{"formula": "Hf8RuTe6", "sg": "Pmmn", "xc": "r²SCAN", "magnetization M [μB per atom]": 0.0}
{"formula": "Cu2CdSiTeSe3", "sg": "Cm", "xc": "r²SCAN", "magnetization M [μB per atom]": 0.0}
{"formula": "Y3SbO6", "sg": "R-3, No. 148", "xc": "r²SCAN", "magnetization M [μB per atom]": 0.0}
{"formula": "SrTiSi2O7", "sg": "P21/c, No. 14", "xc": "r2SCAN+rVV10", "magnetization M [μB per atom]": 0.0}
{"formula": "Ba(O2)2", "sg": "P-1, No. 2", "xc": "HSE06", "magnetization M [μB per atom]": 0.0}
{"formula": "ScPtZn", "sg": "Cmcm, No. 63", "xc": "r2SCAN+rVV10", "magnetization M [μB per atom]": 0.0}
{"formula": "VMnSb2", "sg": "P-3m1, No. 164", "xc": "r²SCAN", "magnetization M [μB per atom]": 1.1}
{"formula": "Li2ThTe3", "sg": "C2/m, No. 12", "xc": "r2SCAN+rVV10", "magnetization M [μB per atom]": 0.0}
{"formula": "Nd2Ni2Rh", "sg": "Cmce, No. 64", "xc": "r²SCAN", "remark": "4f moments left out", "magnetization M [μB per atom]": 0.0}
{"formula": "monoclinic CuMnO2", "xc": "r²SCAN", "magnetization M [μB per atom]": 0.0}
{"formula": "Pt7RuN16", "sg": "R-3", "xc": "r²SCAN", "magnetization M [μB per atom]": 0.0}
{"formula": "K2SiS3", "sg": "C2/m, No. 12", "xc": "HSE06", "magnetization M [μB per atom]": 0.0}